DFT results

Ho5Tl3 in I4/mcm | DFT (r2SCAN) (remark: 4f moments left out) | magnetic moment: 0.00 μB/atom
Cs2Ge2O3 in I213 | r2SCAN+rVV10 | magnetic moment: 0.00 μB/atom
LiZnFeV2O8 in P1 | r2SCAN+U | magnetic moment: 0.00 μB/atom
FeMnLaSi2 in I-4m2, #119 | DFT (r2SCAN) | magnetic moment: 0.00 μB/atom
MoCdBr6 in P312, #149 | r2SCAN+rVV10 | magnetic moment: 0.25 μB/atom
Ni7Te4 in P-4m2, #115 | DFT (r2SCAN) | magnetic moment: 0.00 μB/atom
HfYF7 in P21/m, #11 | DFT (r2SCAN) | magnetic moment: 0.00 μB/atom
PtPbCl6 in R-3, #148 | r2SCAN+rVV10 | magnetic moment: 0.00 μB/atom